[optB88-vdW] Ta2TiSi3C6 (space group P3m1), +3% biaxial strain in the (11-20) plane (remark: doubtful: the average over energy may be far from the value at the Fermi level itself, and can even change the other way): mean density of states in a window of roughly ±0.4 eV centred on EF = 0.314 states/eV per atom
[PBEsol] Ni3AuSn2 (space group P63/mmc), (0001) plane strained biaxially by +1.5%, remaining dimensions unchanged: mean density of states in a window of roughly ±0.4 eV centred on EF = 0.551 states/eV per atom, E_strain = 7.377 meV atom⁻¹, mean biaxial stress (tension positive) = 4.752 GPa
[LDA] Ca3V2O7 (space group I4/mmm): mean density of states in a window of roughly ±0.4 eV centred on EF = 0.289 states/eV per atom
[PBEsol] La4ZnAg2Ga (space group R-3m), R-3m-ordered, unlike-pair fraction 100%: mean density of states in a window of roughly ±0.4 eV centred on EF = 1.020 states/eV per atom
[r2SCAN+rVV10] Ti3GeN2 (space group P63/mmc): mean density of states in a window of roughly ±0.4 eV centred on EF = 0.437 states/eV per atom
[r2SCAN+rVV10] Y4CoNi3Ga8 (space group Cm): mean density of states in a window of roughly ±0.4 eV centred on EF = 0.484 states/eV per atom
[PBEsol] DyPtSb (space group I-4m2), -1% axial strain in the [001] direction: mean density of states in a window of roughly ±0.4 eV centred on EF = 1.974 states/eV per atom, largest atomic spin magnetic moment = 4.719 Bohr magnetons, E_strain = 15.83 meV atom⁻¹, uniaxial stress (+ tensile, − compressive) = -0.894 GPa
[r2SCAN] MnNi2 (space group P21/m), +3% uniaxial strain along [100] (remark: doubtful: the cells may be in different spin or electronic states, so their differences needn't come from the stated change): mean density of states in a window of roughly ±0.4 eV centred on EF = 1.014 states/eV per atom, spin polarization P close to the Fermi level = -13.36 %, largest atomic spin magnetic moment = 3.682 Bohr magnetons
[PBEsol] U2Fe3Ge (space group P63/mmc): mean density of states in a window of roughly ±0.4 eV centred on EF = 1.665 states/eV per atom
[vdW-DF-C09] Cu2HgGeSe3Te (space group Cm): mean density of states in a window of roughly ±0.4 eV centred on EF = 0.136 states/eV per atom
[r2SCAN] FeGaIn (space group Pmmm), spins ferromagnetic: mean density of states in a window of roughly ±0.4 eV centred on EF = 0.467 states/eV per atom, spin polarization P close to the Fermi level = -7.69 %, largest atomic spin magnetic moment = 2.098 Bohr magnetons
[PBEsol] spinel MgNi2O4: mean density of states in a window of roughly ±0.4 eV centred on EF = 0.524 states/eV per atom, spin polarization P close to the Fermi level = 90.89 %, largest atomic spin magnetic moment = 0.773 Bohr magnetons